Computed values

| formula | symmetry | theory | result |
|---|---|---|---|
| orthorhombic Ba2 O7 Zn5 | Pmn21 | DFT (r2SCAN) | hydrostatic piezoelectric coefficient 38.2 pC/N; least principal strain coefficient in a field along the polar axis -28.6 pC/N; largest piezoelectric shear coefficient 84.6 pC/N; largest coupling of a shear thickness vibration 49.7 % |
| orthorhombic Mg1 O2 Zn1 | Pmc21 | DFT (r2SCAN) | hydrostatic piezoelectric coefficient 1.6 pC/N; least principal strain coefficient in a field along the polar axis -7.2 pC/N; largest piezoelectric shear coefficient 19.5 pC/N; largest coupling of a shear thickness vibration 20.9 % |
| orthorhombic Ca1 Mg1 O4 Zn2 | Cmc21 | DFT (r2SCAN) | hydrostatic piezoelectric coefficient 1.9 pC/N; least principal strain coefficient in a field along the polar axis -13.4 pC/N; largest piezoelectric shear coefficient 32.5 pC/N; largest coupling of a shear thickness vibration 29.3 % |
| CaTiO3 | R3c | DFT (r2SCAN) | hydrostatic piezoelectric coefficient 27.5 pC/N; least principal strain coefficient in a field along the polar axis -1.2 pC/N; largest piezoelectric shear coefficient 74.8 pC/N; largest coupling of a shear thickness vibration 36.4 % |
| B4 MgO | - | DFT (r2SCAN) | hydrostatic piezoelectric coefficient 10.3 pC/N; least principal strain coefficient in a field along the polar axis -15.9 pC/N; largest piezoelectric shear coefficient 45.8 pC/N; largest coupling of a shear thickness vibration 45.2 %; sensing figure of a clamped film 25.4 GV/m |
| monoclinic O2 Si1 | Cc | DFT (r2SCAN) | hydrostatic piezoelectric coefficient 0.7 pC/N; largest piezoelectric shear coefficient 4.3 pC/N |
| orthorhombic Al2 Li1 N4 Ta1 | Pmn21 | DFT (r2SCAN) | hydrostatic piezoelectric coefficient 3.1 pC/N; least principal strain coefficient in a field along the polar axis -3.4 pC/N; largest piezoelectric shear coefficient 10.2 pC/N; largest coupling of a shear thickness vibration 7.6 %; sensing figure of a clamped film 9.2 GV/m |